Calculations on CH3N(CH3)CHO adsorbed on Cu(111) with detailed balance with unit sticking on optB88-vdW//rev-vdW-DF2 (remark: the same calculation in rev-vdW-DF2 missed its lab check on binding energies) yield a log10 of the desorption rate constant in s⁻¹ (200 °C) of 9.4, a log10 of the desorption rate constant in s⁻¹ (300 °C) of 10.6 and a log10 of the desorption rate constant in s⁻¹ (400 °C) of 11.4.
With RPBE//r2SCAN+rVV10, we obtain for the etch step *MoO + *O → MoO2(g) (the Mo is an adatom, and takes O from the terrace) on Mo(110) with 0.9 O per nm² on its terrace (1.12 nm² cell) (remark: not checked against measurements; its electronic state is in doubt; other bonds change too) a reaction energy (to the adsorbed products, before desorption) of 0.09 eV.
With r2SCAN, we obtain for an O atom (neighbours Ga at 1.91 Å (which has 4 O), Zn at 1.93 Å (4 O), Zn at 2.13 Å (4 O), In at 2.18 Å (3 O); 2.52 Å from the defect) at an O vacancy (charge 0; the missing O was bonded to 3 In and 1 Zn; nearest metals In at 1.3 Å, In at 2.1 Å, Zn at 2.2 Å, In at 2.9 Å and Ga at 3.0 Å) in InGaZnO$_4$ in the amorphous phase (remark: such values missed their lab check; a learned potential made the glass) a quadrupole coupling C_Q of ¹⁷O of 2.16 MHz and a field-gradient asymmetry η of 0.71.
Calculations on the gas-phase dissociative ionization e⁻ + AlH3(NCMe) → AlH2(NCMe)⁺ + H + 2 e⁻ (NCMe: acetonitrile) with PBE0-D3(BJ)//ωB97X-D3(BJ) (remark: not checked against measurements) yield a thermochemical threshold energy at 0 K of 8.74 eV.
With rev-vdW-DF2, we obtain for SiMe3(OMe) adsorbed on bare TiN(100) (coverage 0.86 per nm², intact) (remark: the same calculation in r2SCAN+rVV10 missed its lab check) an adsorption energy (negative if bound) of -0.84 eV.
Calculations on the gas-phase ion-pair formation e⁻ + TaO(NH2)2 → Ta(NH2)2⁺ + O⁻ + e⁻ with PBE0-D3(BJ)//ωB97X-D3(BJ) (remark: not checked against measurements; a ground state's spin is unsure) yield a thermochemical threshold energy at 0 K of 13.06 eV.
With r2SCAN+rVV10, we obtain for adsorbed HCOOH on alpha-cristobalite SiO$_2$(101), 4.9 single SiOH/nm² (intact molecule, surface coverage 0.61 nm^-2) a deformation energy of the surface of 0.26 eV, a deformation energy of the adsorbate of 0.09 eV, an interaction energy of the deformed adsorbate and surface of -1.21 eV, a nonlocal dispersion term of the adsorption energy of -0.13 eV, a zero-point energy change on adsorption of 0.05 eV and a highest harmonic wavenumber of the adsorbate of 3080 cm-1.
Calculations on Al-O bond breaking by aqueous H$_2$O$_2$ in the Al(OH)$_2$(H$_2$O)-OSi(OH)$_3$ cluster model of Al silicate without splitting the etchant's O-O bond (extra explicit waters: 3, etchant: 1 M, path: new group binds to the metal first) with r2SCAN-D4/SMD//B3LYP-D4 (remark: this method missed its lab check; the metal has fewer neighbors than in many solids, so may react far more easily than its film; the metal may hold too few waters; ωB97M-V's barriers on metals are below measured ones; forms with a further bridge, which can be much lower, were left out) yield a Gibbs energy barrier at 25 °C (largest rise from the reactants or any minimum reached first) of 59.3 kJ/mol and a log10 of the Eyring rate per bond in s⁻¹ (25 °C, 1 mol/L of etchant) of 2.4.